{"formula": "TlCdZnCl5", "sg": "C2/c", "xc": "r2SCAN+rVV10", "shortest Zn–Cl bond length [Å]": 2.26, "shortest Cd–Cl bond length [Å]": 2.50, "shortest Tl–Cl bond length [Å]": 3.11}
{"formula": "BaPd2In2Ga", "sg": "P4/mmm, No. 123", "xc": "r2SCAN meta-GGA", "shortest Pd–Ga bond length [Å]": 2.39, "shortest Pd–In bond length [Å]": 2.86, "shortest Ba–Ga bond length [Å]": 3.19}
{"formula": "Mg2Pd8In", "sg": "C2/m, No. 12", "xc": "r2SCAN meta-GGA", "shortest Mg–Pd bond length [Å]": 2.68, "nearest-neighbour spacing d(Pd–Pd) [Å]": 2.72, "shortest Pd–In bond length [Å]": 2.74}
{"formula": "Lu6FeSb2", "sg": "P-62m, No. 189", "xc": "r2SCAN meta-GGA", "shortest Lu–Fe bond length [Å]": 2.79, "shortest Lu–Sb bond length [Å]": 3.11}
{"formula": "Ca3Ni2Si3", "sg": "Cmcm, No. 63", "xc": "r2SCAN meta-GGA", "shortest Ni–Si bond length [Å]": 2.30, "shortest Ca–Si bond length [Å]": 2.93}
{"formula": "C11H14N2O5", "sg": "P-1, No. 2", "xc": "r2SCAN+rVV10", "shortest H–O bond length [Å]": 1.00, "shortest H–N bond length [Å]": 1.02, "shortest C–H bond length [Å]": 1.08, "shortest O–N bond length [Å]": 1.22, "shortest C–O bond length [Å]": 1.35, "nearest-neighbour spacing d(C–C) [Å]": 1.39}
{"formula": "La4RuAg3", "sg": "P4/mmm, No. 123", "xc": "r2SCAN meta-GGA", "shortest La–Ru bond length [Å]": 3.09, "shortest La–Ag bond length [Å]": 3.26}
{"formula": "TlIn2F7", "sg": "Cmmm", "xc": "r2SCAN meta-GGA", "shortest In–F bond length [Å]": 2.09, "shortest Tl–F bond length [Å]": 2.91}
{"formula": "HfZr3Se6", "sg": "C2/m, No. 12", "xc": "r2SCAN meta-GGA", "shortest Hf–Se bond length [Å]": 2.64, "shortest Zr–Se bond length [Å]": 2.66}
{"formula": "SrPaF6", "sg": "Fm-3m, No. 225", "xc": "r2SCAN meta-GGA", "shortest Pa–F bond length [Å]": 2.20, "shortest Sr–F bond length [Å]": 2.42}
{"formula": "Ca2YbNbO6", "sg": "Pc, No. 7", "xc": "r2SCAN meta-GGA", "shortest Nb–O bond length [Å]": 1.96, "shortest Yb–O bond length [Å]": 2.17, "shortest Ca–O bond length [Å]": 2.24}
{"formula": "AgIn12Bi6", "sg": "R-3", "xc": "r2SCAN+rVV10", "shortest Ag–Bi bond length [Å]": 2.92, "nearest-neighbour spacing d(In–In) [Å]": 3.04}
{"formula": "TaNbMoMn", "sg": "F-43m, No. 216", "xc": "r2SCAN meta-GGA", "shortest Nb–Mn bond length [Å]": 2.73, "shortest Nb–Mo bond length [Å]": 2.73, "shortest Ta–Mo bond length [Å]": 2.73}
{"formula": "ScPtGe", "sg": "P6_3mc, No. 186", "xc": "r2SCAN meta-GGA", "shortest Pt–Ge bond length [Å]": 2.53, "shortest Sc–Pt bond length [Å]": 2.80}
{"formula": "ScZrIrAg", "sg": "F-43m", "xc": "r2SCAN meta-GGA", "shortest Sc–Ag bond length [Å]": 2.88, "shortest Sc–Ir bond length [Å]": 2.88, "shortest Zr–Ir bond length [Å]": 2.88}
{"formula": "SrGdCuTe2Se", "sg": "Cmcm, No. 63", "xc": "r2SCAN+rVV10", "shortest Cu–Se bond length [Å]": 2.54, "shortest Cu–Te bond length [Å]": 2.62, "shortest Gd–Se bond length [Å]": 2.88, "shortest Sr–Se bond length [Å]": 3.14}
{"formula": "Rb5OsO6", "sg": "C2/m", "xc": "r2SCAN meta-GGA", "shortest Os–O bond length [Å]": 1.90, "shortest Rb–O bond length [Å]": 2.71}
{"formula": "Fe2Pt2Cu3", "sg": "C2/m, No. 12", "xc": "r2SCAN meta-GGA", "shortest Fe–Pt bond length [Å]": 2.58, "nearest-neighbour spacing d(Cu–Cu) [Å]": 2.59}
{"formula": "Ag3Sn", "sg": "Pmm2, No. 25", "xc": "r2SCAN meta-GGA", "nearest-neighbour spacing d(Ag–Ag) [Å]": 2.90, "shortest Ag–Sn bond length [Å]": 2.94}
{"formula": "Rb3Bi2Br3Cl6", "sg": "P321, No. 150", "xc": "r2SCAN+rVV10", "shortest Bi–Cl bond length [Å]": 2.58, "shortest Bi–Br bond length [Å]": 2.95, "shortest Rb–Br bond length [Å]": 3.41, "shortest Rb–Cl bond length [Å]": 3.59}
{"formula": "C9H18Cl4N3O2P3", "sg": "P-1, No. 2", "xc": "r2SCAN+rVV10", "shortest C–H bond length [Å]": 1.09, "shortest C–O bond length [Å]": 1.46, "nearest-neighbour spacing d(C–C) [Å]": 1.52, "shortest P–O bond length [Å]": 1.57, "shortest P–N bond length [Å]": 1.58, "shortest P–Cl bond length [Å]": 2.00}
{"formula": "PdIn4", "sg": "P4/mmm, No. 123", "xc": "r2SCAN meta-GGA", "shortest Pd–In bond length [Å]": 2.76}
{"formula": "Ca3RhC4", "sg": "C2/m, No. 12", "xc": "r2SCAN meta-GGA", "nearest-neighbour spacing d(C–C) [Å]": 1.29, "shortest Rh–C bond length [Å]": 1.97, "shortest Ca–C bond length [Å]": 2.54}
{"formula": "C7H8N2S", "sg": "P2_1/c, No. 14", "xc": "r2SCAN+rVV10", "shortest H–N bond length [Å]": 1.03, "shortest C–H bond length [Å]": 1.08, "shortest C–N bond length [Å]": 1.30, "nearest-neighbour spacing d(C–C) [Å]": 1.37, "shortest C–S bond length [Å]": 1.71}